DFT results

At the DFT (LDA) level, ML GeSe (structure type: SnS) (nonpolar phase at the polar phase's lattice constants, under -1% biaxial strain) (remark: not checked against measurements) shows an energy referenced to the polar state of 17.76 meV per 4-atom cell.

According to DFT-PBEsol, ML SnTe (structure type: SnS) (nonpolar phase at the polar phase's lattice constants, under -4% biaxial strain) (remark: not checked against measurements; it has no polar well) has an energy referenced to the polar state of 0.00 meV per 4-atom cell.

At the DFT (r2SCAN) level, ML SnSe (structure type: SnS) (at -2% biaxial strain, in a form with the cell's two metals shifted opposite ways, on the polar form's lattice) (remark: not checked against measurements) shows an energy referenced to the polar state of 69.44 meV per 4-atom cell.

According to DFT-PBEsol, ML GeS (structure type: SnS) (at +4% strain along the zigzag axis with the other axis held, in a form with the cell's two metals shifted opposite ways, on the polar form's lattice) (remark: not checked against measurements) has an energy referenced to the polar state of 84.66 meV per 4-atom cell.

At the r2SCAN+rVV10 level, SnS-type monolayer SnS (at -2% strain along the armchair axis with the other axis held, in a form with the cell's two metals shifted opposite ways, on the polar form's lattice) (remark: not checked against measurements) shows an energy referenced to the polar state of 56.60 meV per 4-atom cell.